Calculated properties

Zr3Sn (Pm-3m, #221) was studied in HSE06 hybrid DFT, where its density of states within about 0.2 eV of the Fermi level equals 0.904 states/eV per atom and its mean Fermi velocity equals 2.955 10⁵ m/s.
ZrCr2 (Fd-3m, #227) (with the lattice vectors of NbCr2) was studied in r2SCAN meta-GGA, where its mean distance to the nearest neighbour equals 2.579 Å and its mean distance from the Zr site to its 16 nearest neighbours equals 2.891 Å.
Al4P2AsSb (R3m) was studied in r2SCAN+D3(BJ), where its formation energy equals -0.5 eV/atom.
Within r2SCAN meta-GGA, RbKNaP (P6_3mc, #186) is found to have a formation energy of -0.4 eV/atom.